{"formula": "splitting of adsorbed CN into C and N adatoms on Ni/Si-terminated NiSi(111)", "xc": "harmonic transition-state theory on rev-vdW-DF2", "remark": "this method missed its lab check on barriers; the surface itself rearranges", "log10 of the reverse rate constant in s⁻¹ at 300 °C, per site at unit coverages": 0.5}
{"formula": "the reaction Al(CH3)Br* → Al(CH3)* + Br* on Mo(110)", "xc": "harmonic transition-state theory on r²SCAN+rVV10//rev-vdW-DF2", "remark": "the same calculation in rev-vdW-DF2 missed its lab check on barriers", "log10 of the reverse rate constant in s⁻¹ at 300 °C, per site at unit coverages": 9.3}
{"formula": "reaction BC* → B* + C* on Ru/Si-terminated CsCl-type RuSi(110)", "xc": "harmonic transition-state theory on r²SCAN+rVV10//rev-vdW-DF2", "remark": "the same calculation in rev-vdW-DF2 missed its lab check on barriers", "log10 of the reverse rate constant in s⁻¹ at 300 °C, per site at unit coverages": 7.2}
{"formula": "surface reaction CCHCHCHCCC_ads → CCHCHCHC_ads + C2_ads at the Al/Co-terminated (110) surface of CoAl", "xc": "harmonic transition-state theory on optB88-vdW//rev-vdW-DF2", "remark": "the same calculation in rev-vdW-DF2 missed its lab check on barriers; the program warned about an electronic state", "log10 of the reverse rate constant in s⁻¹ at 300 °C, per site at unit coverages": 2.8}
{"formula": "SiBr3N(CH3)2* dissociation to N(CH3)2* + SiBr3* on Si-terminated TiSi2 (C54) (111)", "xc": "harmonic transition-state theory on RPBE//rev-vdW-DF2", "remark": "a lower path, on which other bonds change too, may exist; only an estimate, as no saddle converged; further bonds break past the saddle", "log10 of the reverse rate constant in s⁻¹ at 300 °C, per site at unit coverages": -1.7, "log10 γ at 300 °C, γ = reaction probability per gas-surface collision": -20.9}
{"formula": "the reaction RuH(PF2)2(PF3)* → Ru(PF2)2(PF3)* + H* on Ru(0001)", "xc": "harmonic transition-state theory on RPBE//rev-vdW-DF2", "remark": "a ligand is bound by another atom than usual", "log10 of the reverse rate constant in s⁻¹ at 300 °C, per site at unit coverages": 12.5}
{"formula": "splitting of CH3NC(CH3)NCH* into CH3NC(CH3)N* and CH* on the RuAl(100) surface with aluminum as the outermost layer", "xc": "harmonic transition-state theory on r²SCAN+rVV10//rev-vdW-DF2", "remark": "the same calculation in rev-vdW-DF2 missed its lab check on barriers; the program warned about an electronic state", "log10 of the reverse rate constant in s⁻¹ at 300 °C, per site at unit coverages": 1.4}
{"formula": "SiClI2(ads) → SiClI(ads) + I(ads) on Si-terminated PtSi(011) (axes b < a < c)", "xc": "harmonic transition-state theory on rev-vdW-DF2", "remark": "this method missed its lab check on barriers; further bonds break past the saddle", "log10 of the reverse rate constant in s⁻¹ at 300 °C, per site at unit coverages": 11.1}
{"formula": "AlH2(N(CH3)3)* → AlH(N(CH3)3)* + H* on Rh(111)", "xc": "harmonic transition-state theory on rev-vdW-DF2", "remark": "this method missed its lab check on barriers", "log10 of the reverse rate constant in s⁻¹ at 300 °C, per site at unit coverages": 12.3}
{"formula": "the reaction AlH3* + CuCl* → AlH3Cl* + Cu* on Al-terminated θ-CuAl2(001)", "xc": "harmonic transition-state theory on rev-vdW-DF2", "remark": "this method missed its lab check on barriers; the surface itself rearranges; the saddle is only one stage's, and another may be higher; DFT didn't follow the whole path", "log10 of the reverse rate constant in s⁻¹ at 300 °C, per site at unit coverages": 9.5}
{"formula": "the reaction SiCl3OC(CH3)(CHC(CH3)(O))* → SiCl2OC(CH3)(CHC(CH3)(O))* + Cl* on Co/Si-terminated CoSi(100)", "xc": "harmonic transition-state theory on RPBE//rev-vdW-DF2", "log10 of the reverse rate constant in s⁻¹ at 300 °C, per site at unit coverages": -4.2, "log10 γ at 300 °C, γ = reaction probability per gas-surface collision": -13.1}
{"formula": "decomposition of adsorbed Mo(HCl)(NH2)Cl to adsorbed Mo(NH2)Cl and HCl over the Mo/N-terminated (001) surface of β-Mo2N", "xc": "harmonic transition-state theory on rev-vdW-DF2", "remark": "this method missed its lab check on barriers; the program warned about an electronic state; only an estimate, as no saddle converged", "log10 of the reverse rate constant in s⁻¹ at 300 °C, per site at unit coverages": 11.2}
{"formula": "reaction AlH2(acac)* → AlH(acac)* + H* on Al/Sc-terminated Al3Sc(111)", "case": "acac: acetylacetonate", "xc": "harmonic transition-state theory on RPBE//rev-vdW-DF2", "log10 of the reverse rate constant in s⁻¹ at 300 °C, per site at unit coverages": 1.3, "log10 γ at 300 °C, γ = reaction probability per gas-surface collision": -7.7}
{"formula": "the reaction CH3C(CH2)NCHCNC* → CH3C(CH2)NCHC* + CN* on Ni-terminated δ-Ni2Si(100) (axes b < a < c)", "xc": "harmonic transition-state theory on rev-vdW-DF2", "remark": "this method missed its lab check on barriers; the surface itself rearranges", "log10 of the reverse rate constant in s⁻¹ at 300 °C, per site at unit coverages": 1.9}
{"formula": "SiCl3N(C(CH3)(NCH3))(CH3)* → Me-amd* + SiCl3* on the Si-terminated CoSi2(111) surface", "case": "Me-amd: N,N'-dimethylacetamidinate", "xc": "harmonic transition-state theory on r²SCAN+rVV10//rev-vdW-DF2", "remark": "the same calculation in rev-vdW-DF2 missed its lab check on barriers; only an estimate, as no saddle converged", "log10 of the reverse rate constant in s⁻¹ at 300 °C, per site at unit coverages": -7.5, "log10 γ at 300 °C, γ = reaction probability per gas-surface collision": -7.2}
{"formula": "bond scission in SiHI2* yielding SiHI* + I* on hexagonal MoSi2(10-11) terminated by Si atoms", "xc": "harmonic transition-state theory on RPBE//rev-vdW-DF2", "remark": "the surface itself rearranges", "log10 of the reverse rate constant in s⁻¹ at 300 °C, per site at unit coverages": 7.0}